First-principles data

With Meep, on r2SCAN, we obtain for rhombohedral SnTaS₂ (space group R3̄m, rhombohedral) a wire-grid extinction ratio at 248 nm of 28.9 dB and a wire-grid transmittance at 248 nm of 46 %.